First-principles data

Formula; Functional; Specific resistance [fΩ m²]
(10-13) boundary between two Ru grains; LDA (CP2K, unrelaxed, basis: double-ζ polarised, grid ry: 600, mesh ang: 28, reach ang: 12, transmission mesh ang: 130); 0.314